Within r2SCAN+rVV10, antimony-doped tetragonal HfO2 (space group P42/nmc) with Sb on 18.8% of its cation sites and compensating vacancies on 4.69% of its O sites (σ = 0, single SQS configuration, Hf26Sb6O61) (remark: the tetragonal cell is distorted, and is tetragonal only on average) is found to have a mean Born effective charge of Sb of 4.23 e, a mean Born effective charge of Hf of 5.27 e and a mean Born effective charge of O of -2.66 e.